First-principles data

According to r2SCAN+D3(BJ)-ATM, the neutral Pd vacancy (VPd) in PdAu [C2/m, #12] (36-atom supercell, Pd-rich conditions) (remark: doubtful: it includes the strain energy of another functional's geometry) has a formation energy of 1.15 eV. According to r2SCAN, a neutral native P interstitial (P$_{i}$) in Na$_{3}$POS$_{3}$ [Cmc2$_{1}$, #36] (supercell of 32 atoms) has a net μ$_{spin}$ per cell of 1 μ_B and a largest atomic spin magnetic moment of 0.248 μ_B. At the r2SCAN level, the neutral O vacancy (VO) (site 3 of 3) in Sc$_{5}$CO$_{5}$ [C2/m, #12] (supercell of 33 atoms) shows a mean outward relaxation of the nearest neighbours around the defect of 0.047 Å and a largest displacement magnitude among host-lattice atoms of 0.084 Å. According to HSE06, MgCdSc$_{3}$Ag [I4/mmm, #139] has a cell volume per atom of 21.7 A^3/atom. At the r2SCAN level, Sr substituting for K in a sheet of KOsOBr4 (1 in 4) shows a vacuum work function of 6.49 eV. At the LDA level, Zr$_{3}$Re$_{8}$Al [P3m1, #156] shows a calculated band gap of 0.00 eV. At the r2SCAN level, V$_{5}$Cr$_{4}$ (110) [I4/mmm, #139] (d$_{slab}$ = 12.3 Å) shows an average nearest-neighbor distance of 2.454 Å, a height difference between the highest and lowest nuclei in the film of 10.15 Å and a shortest interatomic distance of 2.436 Å. At the HSE06 level, Ti$_{10}$TaNb [C2/m, #12] shows a cell volume per atom of 17.4 A^3/atom.